DFT results

isolated neutral B–Bi atom pair, collision: head-on, energy: CM frame, electronic state: lowest found by scalar-relativistic CCSD(T) (remark: not checked against measurements; lacks spin-orbit coupling, which matters here) → distance of closest approach (at 1 eV) 1.645 Å, distance of closest approach (at 3 eV) 1.552 Å, distance of closest approach (at 10 eV) 1.376 Å, distance of closest approach (at 30 eV) 1.152 Å, distance of closest approach (at 100 eV) 0.882 Å
isolated neutral C–Ar atom pair, collision: head-on, energy: CM frame, electronic state: lowest found by scalar-relativistic PBE0 (remark: not checked against measurements) → distance of closest approach (at 1000 eV) 0.3133 Å, distance of closest approach (at 3000 eV) 0.1838 Å
isolated neutral F–Au atom pair, collision: head-on, energy: CM frame, electronic state: lowest found by scalar-relativistic MP2 (remark: not checked against measurements) → distance of closest approach (at 1 eV) 1.506 Å, distance of closest approach (at 3 eV) 1.448 Å, distance of closest approach (at 10 eV) 1.326 Å, distance of closest approach (at 30 eV) 1.160 Å, distance of closest approach (at 100 eV) 0.936 Å, distance of closest approach (at 300 eV) 0.720 Å
isolated neutral Ne–La atom pair, collision: head-on, energy: CM frame, electronic state: lowest found by scalar-relativistic CCSD(T) (remark: not checked against measurements) → distance of closest approach (at 3000 eV) 0.3406 Å
isolated neutral Ru–Pb atom pair, collision: head-on, energy: CM frame, electronic state: lowest found by scalar-relativistic ωB97M-V (remark: not checked against measurements) → distance of closest approach (at 300 eV) 1.000 Å, distance of closest approach (at 1000 eV) 0.750 Å, distance of closest approach (at 3000 eV) 0.550 Å
an isolated pair of neutral Cl and Cs atoms, lowest electronic state found, head-on collision, by centre-of-mass energy by scalar-relativistic PBE0 (remark: not checked against measurements) → distance of closest approach (at 1 eV) 2.024 Å, distance of closest approach (at 3 eV) 1.937 Å, distance of closest approach (at 10 eV) 1.741 Å, distance of closest approach (at 30 eV) 1.473 Å, distance of closest approach (at 100 eV) 1.157 Å, distance of closest approach (at 300 eV) 0.860 Å
isolated neutral F–Kr atom pair, collision: head-on, energy: CM frame, electronic state: lowest found by scalar-relativistic ωB97M-V (remark: not checked against measurements) → distance of closest approach (at 1 eV) 1.832 Å, distance of closest approach (at 3 eV) 1.620 Å, distance of closest approach (at 10 eV) 1.349 Å, distance of closest approach (at 30 eV) 1.102 Å, distance of closest approach (at 100 eV) 0.862 Å, distance of closest approach (at 300 eV) 0.654 Å
isolated neutral La–Os atom pair, collision: head-on, energy: CM frame, electronic state: lowest found by scalar-relativistic Hartree-Fock (remark: not checked against measurements) → distance of closest approach (at 1000 eV) 0.768 Å, distance of closest approach (at 3000 eV) 0.567 Å
isolated neutral H–Cd atom pair, collision: head-on, energy: CM frame, electronic state: lowest found by scalar-relativistic r²SCAN (remark: not checked against measurements) → distance of closest approach (at 1000 eV) 0.197 Å, distance of closest approach (at 3000 eV) 0.1056 Å
isolated neutral He–La atom pair, collision: head-on, energy: CM frame, electronic state: lowest found by scalar-relativistic Hartree-Fock (remark: not checked against measurements) → distance of closest approach (at 1000 eV) 0.2958 Å, distance of closest approach (at 3000 eV) 0.1728 Å
isolated neutral Mg–Hg atom pair, collision: head-on, energy: CM frame, electronic state: lowest found by scalar-relativistic PBE0 (remark: not checked against measurements) → distance of closest approach (at 1000 eV) 0.560 Å, distance of closest approach (at 3000 eV) 0.3875 Å
isolated neutral Se–Zr atom pair, collision: head-on, energy: CM frame, electronic state: lowest found by scalar-relativistic PBE0 (remark: not checked against measurements) → distance of closest approach (at 1 eV) 1.789 Å, distance of closest approach (at 3 eV) 1.734 Å, distance of closest approach (at 10 eV) 1.604 Å, distance of closest approach (at 30 eV) 1.405 Å, distance of closest approach (at 100 eV) 1.125 Å, distance of closest approach (at 300 eV) 0.864 Å